Simulation summary

gallium arsenide, B_Ga–O_As, Cs geometry, charge q = +1; PBEsol at r2SCAN's lattice (remark: the structure may be metastable in r2SCAN); d(B–O) at the defect (64-atom host supercell, 1 k-point): 1.319 Å
MgO (Fm-3m), B on Mg's site next to F on O's site, charge -1, C1 but nearly Cs symmetry; RPBE at r2SCAN's lattice; B-O bond distance at the defect site: 1.439 Å; average distance between the defect F atom and 2 neighboring Mg atoms: 1.913 Å